{"formula": "hcp Ru (10-12)[1-210] symmetrical tilt grain boundary containing S", "case": "substituting for Ru, 5.84 solute atoms per nm²", "xc": "r2SCAN", "shortest S-Ru distance [Å]": 2.40, "shortest S-S distance [Å]": 2.70, "Bader charge of the S solute [e]": -0.55, "expansion normal to the boundary, relative to the clean one [Å]": -0.25}
{"formula": "sulfur replacing aluminum at a Σ5 (310)[001] symmetrical tilt boundary in CsCl-structured RuAl", "case": "1.18 solute atoms per nm²", "xc": "r2SCAN", "shortest S-Ru distance [Å]": 2.30, "shortest S-Al distance [Å]": 2.56, "Bader charge of the S solute [e]": -0.89, "expansion normal to the boundary, relative to the clean one [Å]": 0.02}